First-principles data

[DFT (r2SCAN)] diffusion of the Si self-interstitial along the (011) twin boundary in MnP-type NiSi (remark: not checked against measurements; the defect's lowest form includes an antisite, and might come apart): ΔE_seg (reference: same defect in bulk NiSi, negative = segregation favored) = -0.52 eV